Calculated properties

r2SCAN predicts that the (10-10) surface plane of Nb<sub>6</sub>FeAs<sub>2</sub> (niobium iron arsenide) (space group P-62m) (12.2 Å film) has a density of states within about 0.2 eV of the Fermi level of 0.705 states/eV per atom. HISS gives a film with its surfaces parallel to the (10-10) planes of P1 Te2 Y3 (about 11 Å thick (on the ordered crystal's own axes), with S for the outermost Te) a density of states within about 0.2 eV of the Fermi level of 0.445 states/eV per atom. r2SCAN gives the (100) surface plane of Rh-Ag compound RhAg<sub>8</sub> (space group I4/mmm) (8.5 Å film) (remark: doubtful) a density of states within about 0.2 eV of the Fermi level of 0.291 states/eV per atom. PBEsol gives the (100) surface plane of Fe-Co-Ni compound FeCoNi<sub>3</sub> (space group I4mm) (3.7 Å film) a density of states within about 0.2 eV of the Fermi level of 1.424 states/eV per atom, a spin polarisation near the Fermi level of -76.23 % and a largest spin moment on one atom of 2.825 μB. r2SCAN predicts that a (001) film of Ag8Cu (about 11 Å thick ({311} on the underlying cubic axes), with Zn for the outermost Ag) has a density of states within about 0.2 eV of the Fermi level of 0.329 states/eV per atom. HSE06 gives the (010) surface of Sc3AsTe (space group P21/m) (5.9 Å film) a density of states within about 0.2 eV of the Fermi level of 0.574 states/eV per atom. r2SCAN predicts that the (001) surface plane of Cr-Al compound CrAl<sub>12</sub> (space group Im-3) (11.2 Å film) has a density of states within about 0.2 eV of the Fermi level of 0.416 states/eV per atom. PBEsol gives the (100) surface of CrIr3 (space group Pmmn) (8.5 Å film) a density of states within about 0.2 eV of the Fermi level of 1.044 states/eV per atom, a spin polarisation near the Fermi level of 11.57 % and a largest spin moment on one atom of 1.564 μB. r2SCAN predicts that the (100) surface plane of iridium monoboride (IrB) (space group Cmcm) (8.1 Å film) has a density of states within about 0.2 eV of the Fermi level of 0.285 states/eV per atom. r2SCAN predicts that a film with its surfaces parallel to the (110) planes of Sc-Ni-Ga compound Sc<sub>2</sub>NiGa (about 9 Å thick (on the ordered crystal's own axes)) has a density of states within about 0.2 eV of the Fermi level of 0.762 states/eV per atom. TM gives the Hf-Ti-Zn-Ga compound HfTiZnGa (space group I-4m2) a density of states within about 0.2 eV of the Fermi level of 0.794 states/eV per atom and a mean Fermi velocity of 3.244 10⁵ m/s. HSE06+D3(BJ) predicts that a free-standing 2D crystal of Hf3 Pt1 S4 Te4 (space group P2/m) (2 layers) has a density of states within about 0.2 eV of the Fermi level of 0.207 states/eV per atom.